compound  space group  case  theory  remark  result
AuPd2Zr  I4/mmm, #139  -  DFT (PBEsol)  -  atomic volume 16.3 Å3/atom
BaCa4Te5  I4/mmm, #139  on the lattice of Ca4PbTe5  DFT (r2SCAN)  -  calculated minimum direct band gap 1.684 eV
Tl2Ga2S3Te  P3m1  -  r²SCAN+D3(BJ)  without LO-TO splitting  maximum zone-center phonon frequency (no LO-TO splitting) 278 cm^-1
Sr2AuSb  Amm2  -  B3PW91  doubtful: it includes the strain energy of another functional's geometry  structural energy difference relative to the Fm-3m form 37.73 meV per atom
Hf2N2S  P6_3/mmc, #194  -  PET-OMAD-S (machine-learned potential)  -  lowest zone-centre optic mode frequency (negative when imaginary) 50.85 cm^-1; lattice thermal conductivity (κ_xx + κ_yy + κ_zz)/3 at 300 K 21.73 W m⁻¹ K⁻¹; κ_L (⊥ c, 300 K) 27.41 W m⁻¹ K⁻¹; lattice thermal conductivity κ_L along c at 300 K 10.36 W m⁻¹ K⁻¹; direction-averaged lattice contribution to the thermal conductivity at 300 K with every element isotopically pure 22.06 W m⁻¹ K⁻¹
Br6Fr2KY  Fm-3m, #225  -  RS-DDH  -  calculated E_gap 6.76 eV
Cd3Mg2S4Se  R3m, #160  -  DFT (PBEsol)  -  Debye characteristic temperature from elastic data 237.6 K
BaSr2NiO4  C2/c  -  GAM  -  total magnetic moment per atom 0.25 μ_B/atom
BiCa2LaO6  R-3, #148  -  SevenNet-l3i5 (machine-learned potential)  -  atomic volume 15.8 Å3/atom
B2C2Mg  Pnnm, #58  -  DFT (r2SCAN)  -  cell parameter a 4.616 angstrom; unit-cell edge length b 7.204 angstrom; cell parameter along the c axis 2.766 angstrom; crystallographic density D_x 2.526 g/cc; avg. NN distance r_NN 1.721 angstrom; minimum distance from C to its nearest neighbors 1.570 angstrom
B3N2P  Cmcm, #63  -  GFN1-xTB (tight binding)  doubtful: the cells may differ in a second way, such as a distortion that only some of them made, so their differences needn't come from the stated change  m_e* 0.56 m₀
BaAg2SnS4  I222  -3.6% uniaxial strain along [010]  MACE-MPA-0 (machine-learned potential)  -  E_strained − E_unstrained 3.102 meV per atom; uniaxial stress (tension positive) -1.065 GPa